## chalcopyrite CdGeAs2(110) surface (space group I-42d), 6.3 Å slab
PBEsol results
surface energy: 0.59 J/m²

## PdNiBi2(11-20) surface (space group P-3m1), 6.3 Å slab
PBEsol results
surface energy: 0.95 J/m²

## Hf3ZrO8 (space group Pmm2), neutral Hf vacancy (site 1 of 2), 24-atom cell
PW91 results
computed widest gap near the Fermi level: 2.979 eV
computed gap between filled and empty levels: 0.111 eV

## ordered Sn0.5Si0.5Ge2N4 (space group C2/m)
PBEsol results
mean distance from Sn to its 6 nearest neighbours: 2.100 Å
mean distance from Si to its 6 nearest neighbours: 1.941 Å